Simulation summary

α-Al2O3 (space group R-3c), N on O's site next to interstitial Cu, charge +3, spin 3/2, about C1 symmetry, nucleus: Al with 5 O at 1.78 to 2.03 Å, 1 N at 1.99 Å and 1 Cu at 2.28 Å, 1.99 Å from the atom with the most spin by PBEsol on HSE06 geometries (remark: the isotropic part lacks core polarization) -> ²⁷Al isotropic hyperfine coupling constant -7.87 MHz, axial part b of the aluminum-27 hyperfine interaction (A∥ = A_iso + 2b) 0.92 MHz
4H-silicon carbide (space group P63mc, No. 186), interstitial F atom paired with an Al dopant on a Si site, 4H polytype, charge -1, spin 1/2, on the hexagonal site of Si, about C1 symmetry, nucleus: Al with 1 F at 1.77 Å and 3 C at 1.94 to 1.99 Å, part of the defect, 2.44 Å from the atom with the most spin by PBEsol on HSE06 geometries (remark: this charge is never the stable one; the isotropic part lacks core polarization) -> ²⁷Al isotropic hyperfine coupling constant -4.40 MHz, axial part b of the aluminum-27 hyperfine interaction (A∥ = A_iso + 2b) 5.86 MHz
w-aluminum nitride, Ca dopant on an Al site paired with a Ca dopant on an Al site, charge +1, spin 3/2, about C1 symmetry, nucleus: Al with 4 N at 1.86 to 1.89 Å, 1.86 Å from the atom with the most spin by HSE06 (remark: the ground state is unsure; the isotropic part lacks core polarization) -> ²⁷Al isotropic hyperfine coupling constant -9.51 MHz, axial part b of the aluminum-27 hyperfine interaction (A∥ = A_iso + 2b) 0.32 MHz